DFT results

r2SCAN predicts that InGaAl5P7 (space group #160) has a ΘD (elastic) of 483.1 K. r2SCAN predicts that SrCd2YTe4 (space group #10) has a ΘD (elastic) of 172.9 K. HSE06 gives La3Ru2Pb3 (space group #12) a ΘD (elastic) of 203.7 K. PBEsol gives Au2GaGe2 (space group #36) (using the Au2GaSn2 cell parameters) a ΘD (elastic) of 170.7 K. PBEsol gives TaNiSi2 (space group Cmcm) (on the lattice of ZrNiSi2) a ΘD (elastic) of 323.0 K. PBEsol predicts that Al2TiN3 (space group #65) has a ΘD (elastic) of 1066 K. PBEsol gives RuPd3Ni2Si3 (space group Amm2) a ΘD (elastic) of 375.9 K. r2SCAN gives Li2Sn2Se3 (space group C2/m) a ΘD (elastic) of 215.8 K. PBEsol predicts that Nb8Pd (space group #69) has a ΘD (elastic) of 329.7 K. PBEsol predicts that Hg2Mg3S4Se (space group I-4m2) has a ΘD (elastic) of 216.7 K. PBEsol predicts that MgFeIr2 (space group #225) has a ΘD (elastic) of 372.2 K. PET-OMAD-S (machine-learned potential) predicts that Sn2Ge7Si (space group Cm) has a ΘD (elastic) of 280.7 K. r2SCAN gives CuTi2Te4 (space group C2/m) a ΘD (elastic) of 236.5 K. PBEsol gives NaCl-type neptunium monosulfide a ΘD (elastic) of 269.5 K. HSE06 predicts that NbMoC2 (space group #187) has a ΘD (elastic) of 700.2 K. PBEsol gives ScSb (space group P63/mmc) a ΘD (elastic) of 304.0 K. PBEsol gives Na2GeMoN4 (space group I-4) a ΘD (elastic) of 434.6 K. HSE06 predicts that Pd2AgSn (space group #123) (using the Pd2CuSn cell parameters) has a ΘD (elastic) of 299.5 K. PBEsol gives YCuGa (space group C2/m) a ΘD (elastic) of 343.9 K. GFN1-xTB (tight binding) predicts that Al5P2As2Sb (space group #5) has a ΘD (elastic) of 351.0 K. r2SCAN gives Ni3Sb (space group I4/mmm) a ΘD (elastic) of 346.5 K. r2SCAN predicts that TiTaIrCo5 (space group #25) has a ΘD (elastic) of 499.7 K. PET-MAD-S 1.6 (machine-learned potential) gives Ga6AlP3As4 (space group #44) a ΘD (elastic) of 365.3 K. PBEsol predicts that La3Cu2Sn4 (space group #12) has a ΘD (elastic) of 264.9 K.